DFT results

orthorhombic tantalum hafnium carbide (Ta3HfC4) (Pmmm) by HSE -> min. optical phonon freq. at Γ (imag. as negative) 90.62 1/cm
monoclinic ClF2Rb (C2/m) by HSE -> theoretical smallest direct gap 5.636 eV
Ag2B2SeTe3 (C2) by GGA-PBEsol -> hole effective mass (harmonic mean over directions) 0.189 m₀
rhombohedral Mg2O6SrTe (R-3), at 7.5 GPa by r²SCAN -> theoretical band gap 4.27 eV